[r2SCAN+rVV10 with HSE06 band edges] Pnma ScAlO3(100) on Fd-3m Y2Ti2O7(110): valence offset (film less substrate) = -0.451 eV, conduction offset (film less substrate) = 1.58 eV